Computed values

[HSE] rutile SnO2, nearest-neighbor Zn(Sn)–Ta(Sn) pair, in its lowest form at each charge (remark: not checked against measurements): (+/0) charge transition level above the VBM = 0.44 eV, rate of change with pressure of E_T − E_V for the (+1/0) level = -5 meV/GPa, pressure coefficient of the (+1/0) transition level relative to the conduction band, as depth below the CBM = 60 meV/GPa
[r2SCAN+rVV10] NiF2(110), reaction Ni(OCH3)* + F* + Si(CH3)3(OCH3)(g) → Ni(OCH3)2* + SiF(CH3)3(g) at a top Ni atom (originally bonded to 5 F), 1.20 nm² cell (remark: not checked against measurements): energy change on ligand uptake = -0.39 eV
[r²SCAN] monoclinic HfO2, nearest-neighbor Sr(Hf)–F(O) pair, charge -1, on the O site with 3 Hf at 2.04 to 2.14 Å (remark: such values missed their lab check): average change in oxygen 1s binding energy from its perfect-crystal value for 2 atoms 3.3 Å from the defect center (initial-state approximation) = -0.12 eV, initial-state O 1s BE shift vs. pristine bulk (one atom at 3.5 Å from the defect center, lower-valued of 2 distinct environments there) = -0.50 eV, initial-state O 1s core-level binding energy shift relative to the pristine crystal for an atom 3.5 Å from the defect center (higher value of 2 inequivalent site types at that distance) = -0.18 eV, average change in oxygen 1s binding energy from its perfect-crystal value for 2 atoms 3.6 Å from the defect center (initial-state approximation) = -0.08 eV, O 1s initial-state CLS (binding-energy scale, perfect-crystal reference) of one atom at a distance of 4.6 Å from the defect centre = -0.50 eV
[LDA] w-ZnS, stress-free, uniform polarization reversal through the layered hexagonal structure: P_s = ΔP/2 along the c axis = 66.1 μC cm⁻²
[TASK] O interstitial near the interfaces of a HfO2/SiO2/Si(001) gate stack, 0.9 Å into the amorphous HfO2 from interface 2, the first interface of SiO2 with HfO2, bonded to 1 Hf + 1 O + 1 Si at charge 0, bonded to 1 Hf + 2 Si at charge -2 (remark: one site in one model; includes a wider rearrangement of the stack; the defect moves or rebonds away from this site; not converged with the cell's size; its depth differs with its charge; the same calculation in HSE06 missed its lab check): effective correlation energy U for defect charge q = -1 = -2.19 eV
[harmonic transition-state theory on RPBE//rev-vdW-DF2] dissociation of adsorbed N2O to adsorbed NO and N on Ir(111) with 3.1 preadsorbed acetylacetonate ligands per nm², 1.61 nm² cell, acac: acetylacetonate (remark: an adsorbed state may be short-lived; the layer has a lower arrangement that the search missed; the barrier may be far too high, as the path may not begin at the reactant's lowest pose; the search may have missed a lower arrangement of the layer; the reactant is unbound in this method, so this means little): lg(k_fwd/s⁻¹) at 200 °C = 5.8, lg(k_fwd/s⁻¹) at 300 °C = 7.1, lg(k_fwd/s⁻¹) at 400 °C = 8.0
[r2SCAN+rVV10] MgCp2 adsorbed on GaN(0001), with OH on three in four of the top Ga atoms and H2O on the rest, coverage 0.95 per nm², intact (remark: partly dissociated, with a bond stretched by over 18%; the gap nearly closes, so it's sensitive to the cell and method; the slab has an unscreened polarization field; the surface is metastable, as it has a lower form; a bond of the surface opens): Q_Bader(adsorbate), net = 0.22 e, ΔE_vac on adsorption = 1.61 eV
[HISS] V_O near the SiO2/4H-SiC interface, polar (0001) and (000-1) faces, 2.6 Å into the amorphous SiO2 from interface 2, the C face, (000-1), of 4H-SiC against SiO2, total charge 0, reaction: Si-Si + H2O → Si-OH + H-Si (remark: one path at one site in one model; an end point may not be fully relaxed; the top is that of the reactants' approach, before the bond breaks; the reactants have a lower arrangement; the bond breaks after this top; not checked against measurements): forward barrier height = 0.69 eV
[r²SCAN] amorphous In-Zn oxide (In:Zn = 1:3), O atom (bonded to 1 In and 3 Zn; 3.10 Å from the defect) at two interstitial H from a split H2 (charge 0; as one H on metal and a hydroxyl; the metals nearest to either H are Zn at 1.6 Å, Zn at 1.7 Å, Zn at 2.5 Å, Zn at 2.5 Å and In at 2.7 Å) (remark: such values missed their lab check; a learned potential made the glass; includes a lasting rearrangement of the glass): C_Q(¹⁷O) = -2.51 MHz, EFG asymmetry parameter η = 0.46
[DD-PBE0 on r2SCAN geometries] Li atom inserted into amorphous TeO2, charge +1, mean over cells (remark: not checked against measurements; a learned potential made the glass): barrier to diffuse 10 Å from its lowest-energy site = 0.98 eV
[r2SCAN on r2SCAN+rVV10 geometries] phosphorus substituted on the hafnium site at the 180° domain wall on (010) in ferroelectric Pca2_1 Hf0.5Zr0.5O2, with the tetragonal pattern reversed and the polar layers in register, which is locally Pbca, cations ordered in planes that alternate along c, charge +1, defect at (0, 0, 0) of the non-polar parent's cell, one defect per 53 Å² of wall, wall moving with oxygen crossing the cation plane (remark: not checked against measurements): barrier to domain-wall motion in the defect-free reference, same wall area = 0.774 eV
[r2SCAN ΔSCF] amorphous gallium-zinc oxide (1:1 Ga:Zn), O atom (neighbours Ga at 1.87 Å (which has 4 O), Zn at 1.99 Å (4 O), Zn at 2.04 Å (4 O), Zn at 2.08 Å (4 O)), defect-free, quenched sample 8 (remark: not checked against measurements; a learned potential made the glass): O 1s core-level shift (CLS) from the mean O binding energy in the pristine film = 0.23 eV